First-principles data

| formula | symmetry | case | theory | remark | substitution energy [eV] |
|---|---|---|---|---|---|
| V3Co | Pm-3n | Ca substituting for V, 1 in 24 | HSE06 | - | 4.8 |
| La2CuO4 | Cmce, #64 | Al-on-Cu substitution (Al_{Cu}), 1 in 4 | SOGGA11 | doubtful: it includes the strain energy of another functional's geometry | -6.1 |
| Zr2GaC | R3m, #160 | Ge-on-Ga substitution (Ge_{Ga}), 1 in 7 | vdW-DF2 | doubtful: it includes the strain energy of another functional's geometry | -0.2 |
| V3Cr | P4/mmm, #123 | Mn-on-Cr substitution (Mn_{Cr}), 1 in 8 | HSE06 | - | -0.1 |
| K2NaIrH6 | Fm-3m | Ti substituting for Ir, 1 in 4 | LDA | doubtful: it includes the strain energy of another functional's geometry | 2.5 |
| TiNb5C2N4 | P1, #1 | B-on-C substitution (B_{C}) (next to 6 Nb), 1 in 8 | r²SCAN | - | 0.2 |
| ScCuHfSe4 | Imma, #74 | Ag-on-Cu substitution (Ag_{Cu}), 1 in 4 | PET-OMat-S (machine-learned potential) | - | 0.1 |
| NbIr3 | Pm-3m, #221 | Sc-on-Nb substitution (Sc_{Nb}), 1 in 8 | OFR2 | - | -0.5 |
| NbNi14Zn | P4/mmm, #123 | Co-on-Ni substitution (Co_{Ni}) (site 4 of 5), 1 in 28 | r²SCAN | - | 0.4 |
| trirutile MgTa2O6 | - | Ru-on-Ta substitution (Ru_{Ta}), 1 in 8 | HSE06 | doubtful: it includes the strain energy of another functional's geometry | 7.6 |
| PtTe | R-3m, #166 | Cr-on-Pt substitution (Cr_{Pt}), 1 in 14 | OFR2 | doubtful: it includes the strain energy of another functional's geometry | 1.0 |
| Cr2Co3Ni3 | Pmmm | Mn substituting for Ni (next to 6 Co, 4 Cr and 2 Ni), 1 in 12 | r2SCAN+rVV10 | doubtful: it includes the strain energy of another functional's geometry | 0.6 |
| perovskite SrHfS3 | - | Pb-on-Sr substitution (Pb_{Sr}), 1 in 8 | SCAN+rVV10 | doubtful: it includes the strain energy of another functional's geometry | 4.1 |
| Zr6AlTe2 | P31m, #157 | P-on-Te substitution (P_{Te}), 1 in 6 | HSE06 | - | -1.1 |
| chalcopyrite AgAlSe2 | - | Zn-on-Ag substitution (Zn_{Ag}), 1 in 10 | optB86b-vdW | doubtful: it includes the strain energy of another functional's geometry | 0.5 |
| MoAl4 | Cm | Sn substituting for Mo (10-fold site), 1 in 6 | BEEF-vdW | doubtful: it includes the strain energy of another functional's geometry | 3.0 |